Simulation summary

At the r2SCAN+U level, Ba3FeOsO7 [Amm2] shows a calculated least direct gap of 1.29 eV.

At the HSE level, Ca2Zn2HfN4 [R-3m] shows a calculated least direct gap of 2.78 eV.

At the r²SCAN level, NiAu(CN)3 [C2/m] shows a calculated least direct gap of 1.52 eV.

According to r2SCAN+D4, As2TeSe2 [P1] has a calculated least direct gap of 0.86 eV.

According to HSE, NbS2Br2 [P-1] has a calculated least direct gap of 2.47 eV.

At the HSE level, příbramite (CuSbSe2) [Pnma] shows a calculated least direct gap of 1.07 eV.

At the HSE level, NaLiLa2S4 [R-3m] shows a calculated least direct gap of 3.53 eV.

At the HSEsol level, Li2InGaTe4 [I-42m] shows a calculated least direct gap of 1.60 eV, a density of 4.87 g/cm³ and an energy above competing phases of 14 meV/atom.

According to r2SCANh, LaBiO2Cl2 [P4/nmm] has a calculated least direct gap of 4.34 eV, a density of 6.50 g/cm³ and an energy above competing phases of 37 meV/atom.

According to HSE, Rb2Sr2NF3 [R-3m] has a calculated least direct gap of 2.13 eV.

At the HSE level, Bi2CoIrSe2 [P21] shows a calculated least direct gap of 1.11 eV.

At the HSE level, TlF (thallous fluoride) [P4/nmm] shows a calculated least direct gap of 3.85 eV.

At the HSE level, RbInSnI6 [Imma] shows a calculated least direct gap of 1.58 eV.

According to r2SCAN+rVV10, (H3O)Cl·H2O [Pm] has a calculated least direct gap of 5.64 eV.

At the HSE level, Li2HgSBr2 [Cmc21] shows a calculated least direct gap of 4.64 eV.

At the r²SCAN level, NaLuS2 (sodium lutetium sulfide) [I41/amd] shows a calculated least direct gap of 2.52 eV.

According to HSE, NbTeBr3 [P2/c] has a calculated least direct gap of 1.67 eV.

Experiment gives CaS (Fm-3m) a smallest direct gap of 5.34 eV (NaCl structure, 2 K, at X). At the GGA-PBE level, B1 calcium sulphide shows a calculated least direct gap of 3.18 eV.

According to HSE, Rb2CaO2 [Ibam] has a calculated least direct gap of 3.83 eV.

At the HSE level, SiHCl3 [P63] shows a calculated least direct gap of 7.50 eV.

According to r²SCAN, CrVO3(OH) [Pm] has a calculated least direct gap of 0.28 eV.

At the HSE level, chalcopyrite BeGeAs2 shows a calculated least direct gap of 1.71 eV.

According to HSE, AgBaF4 [I4/mcm] has a calculated least direct gap of 3.17 eV.

According to HSE, CsHgAlF6 [Imma] has a calculated least direct gap of 4.58 eV.